Calculated properties

Task: estimate the evGW0@r2SCAN result for SbNS2Cl6 (space group Immm, No. 71).
Answer: calculated energy gap 4.64 eV

Task: estimate the BLYP result for W2Pt2AlCu (space group P21/m) (-1% biaxial strain in the (001) plane).
Answer: calculated energy gap 0.00 eV

Task: estimate the DFT-PBEsol result for Sc3FeGa3Ge2 (space group P-62m, No. 189) ((10-10) in-plane biaxial strain of -2%).
Answer: calculated energy gap 0.00 eV

Task: estimate the HSE03 result for ordered BaSn0.75Ge2.25 (space group Cm, No. 8).
Answer: calculated energy gap 0.00 eV